Simulation summary

Compound	Case	Theory	Vacuum work function [eV]
Zr2Ge	(100) thin film, about 10 Å thick	HISS	3.74